Calculated properties

AlNO₄ in I4̄ | MACE-MPA-0 (machine-learned potential) | formation enthalpy -1.17 eV atom⁻¹
GaAlP2 in P3m1 | r2SCAN meta-GGA | Debye temperature derived from elastic moduli 491.2 K